Formula, Symmetry, System, Functional, Theoretical band gap [eV], expt.
PtPd3, R-3m, -, r2SCAN, 0.0, -
Hf2PtPd, P4/mmm, -, HISS, 0.0, -
La3Te2O, C2/m, -, r²SCAN+rVV10, 0.0, -
Cs2SrF4, I4/mmm, -, DSH, 11.3, -
RbAuI2, P6_3/mmc, -, HSE06, 4.2, -
GaVO4, C2/m, using the AlVO4 cell parameters, M05-2X, 7.1, -
Mg5S2SeTe2, Cm, -, PBEsol, 1.9, -
LiS, P-1, -, HSE06, 2.9, -
Hf2Ta2CN3, P3m1, using the Hf2Zr2CN3 cell parameters, optB88-vdW, 0.0, -
Ag2Ga2Te3S, C2, -, HSE06, 1.4, -
Sn2PtS4Se2, C2/m, +1% biaxial strain parallel to (100), evGW@r²SCAN, 1.5, -
KLaSn2O6, C2/m, using the KLaTi2O6 cell parameters, DD-r²SCANH+SOC, 6.2, -
CdZn3Se3Te, Pmm2, "+2.4% uniaxial deformation along [010], cell otherwise fixed", LDA+U, 0.6, -
wurtzite CdSe, P63mc, +1.5% uniaxial strain along [11-20], HSE06, 1.5, "unstrained CdSe (hexagonal, P63mc): band gap 1.7 eV"
IrPtCuGa, F-43m, -, AM05, 0.0, -
InAl2P3, I-4m2, +2% biaxial strain parallel to (001), revTPSS, 1.6, -
Ti4NbVSi4, P4/m, -, HSE06, 0.0, -
AuAg4In, Pm, -, HSE06, 0.0, -
Sr2AuO4, I4/mmm, -, HISS, 0.0, -
In4GaBAs6, C222, -, HSE06, 0.4, -
Ru3Pd3Ge2Si, Amm2, -, r2SCAN, 0.0, -
GaAs, P6_3/mmc, -, vdW-DF3-opt1, 0.0, GaAs (F-43m): band gap 1.4 eV (300 K)
Ag2ZnSnS4, Pc, -, DD-PBE0, 1.8, -
CsBrF2, Pnnm, -, PBEsol, 3.4, -
MgAl2O4 spinel, -, -, SCAN, 6.1, -
Ra2Fe4AsP3, Amm2, -, r2SCAN, 0.0, -
IrNi, P4/mmm, -, N12, 0.0, -
MgCN2, R-3m, +3% [0001] uniaxial strain, r2SCAN, 4.0, -
double perovskite Sr2AlTaO6, -, -, GW (G0W0@r²SCAN), 5.7, -
AgCNSe, Pnnm, -, evGW0@r²SCAN, 3.5, -
rock-salt ZnS, Fm-3m, -, HSE06, 0.7, "ZnS (β, zincblende, F-43m): band gap 3.84 eV"
AlSb, -, applied [110]–[001] shear of +0.75%, DSH, 1.8, "unstrained AlSb (sphalerite, F-43m): band gap 1.6 eV (298 K)"